First-principles data

Calculations on MnPd2PtO6 (manganese palladium platinum oxide) (#65) (+1.5% (001) biaxial strain) with WC yield a total magnetic moment per atom of 0.41 μ_B/atom.
Calculations on WV2S5Te (#8) with HISS yield a total magnetic moment per atom of 0.22 μ_B/atom.
Calculations on FeC2N2SeS (#8) with vdW-DF2 (remark: not the ground state; doubtful: the cell isn't fully relaxed) yield a total magnetic moment per atom of 0.57 μ_B/atom.
Calculations on Ba2CoO3 (barium cobalt oxide) (#71) with HISS yield a total magnetic moment per atom of 0.17 μ_B/atom.
With TASK, we obtain for LaNiO4 (lanthanum nickel oxide) (#2) (+2% uniaxial deformation along [001]) a total magnetic moment per atom of 0.17 μ_B/atom.
Calculations on antiperovskite Mn3SnN with PBEsol+SOC yield a total magnetic moment per atom of 1.82 μ_B/atom. Experiment gives it a saturation moment per atom of 0.396 μB (perovskite, ferromagnetic, per Mn atom).
With SCAN+rVV10, we obtain for L12 VNi3 a total magnetic moment per atom of 0.27 μ_B/atom.
With DFT (LDA), we obtain for Mn2RuAl3 intermetallic (#123) a total magnetic moment per atom of 0.66 μ_B/atom.
With DFT (r2SCAN), we obtain for PdNi2Al intermetallic (#123) (-0.5% uniaxial deformation along [001]) a total magnetic moment per atom of 0.21 μ_B/atom.
With DFT (PBEsol), we obtain for MnFeCo6B4 (manganese iron cobalt boride) (#38) a total magnetic moment per atom of 0.83 μ_B/atom.
With TM, we obtain for MoCuNi2 (I4/mmm) (on the lattice of MoPtNi2) a total magnetic moment per atom of 0.21 μ_B/atom.
With hybrid DFT (HSE06), we obtain for MnAg2AuS4 (I-42m) (-0.5% biaxial strain in the (001) plane) a total magnetic moment per atom of 0.25 μ_B/atom.